First-principles data

When SrCdGe (space group Pnma) is calculated with r2SCAN, the bulk modulus is 49 GPa.
When Ca3AuSn3Ge2 (space group P-62m) is calculated with r2SCAN, the bulk modulus is 56 GPa.